Simulation summary

At the ωB97M-V//ωB97X-D3(BJ) level, gaseous ScCl2(NEtMe) (name: dichloro(ethylmethylamido)scandium) shows a Sc 3d contribution to the orbital occupied by the extra electron at the optimized anion geometry of 59 %, a Sc 4s contribution to the orbital occupied by the extra electron at the optimized anion geometry of 27 %, a fraction of the relaxed anion's excess-electron orbital outside the occupied free-atom shells of 14 % and an excess-electron orbital RMS radius (optimised anion) of 1.7 Å.

At the ωB97M-V//ωB97X-D3(BJ) level, gaseous ScCl2(SMe) (name: dichloro(methanethiolato)scandium) shows a Sc 3d contribution to the orbital occupied by the extra electron at the optimized anion geometry of 60 %, a Sc 4s contribution to the orbital occupied by the extra electron at the optimized anion geometry of 23 %, a fraction of the relaxed anion's excess-electron orbital outside the occupied free-atom shells of 17 % and an excess-electron orbital RMS radius (optimised anion) of 1.6 Å.

According to ωB97M-V//ωB97X-D3(BJ), gaseous ScCl3(NH3) (name: amminetrichloroscandium) has a Sc 3d contribution to the orbital occupied by the extra electron at the optimized anion geometry of 58 %, a Sc 4s contribution to the orbital occupied by the extra electron at the optimized anion geometry of 18 %, a fraction of the relaxed anion's excess-electron orbital outside the occupied free-atom shells of 20 % and an excess-electron orbital RMS radius (optimised anion) of 1.7 Å.

According to ωB97M-V//ωB97X-D3(BJ), gaseous ScF (name: scandium monofluoride) has a Sc 3d contribution to the orbital occupied by the extra electron at the optimized anion geometry of 74 %, a fraction of the relaxed anion's excess-electron orbital outside the occupied free-atom shells of 23 % and an excess-electron orbital RMS radius (optimised anion) of 1.3 Å.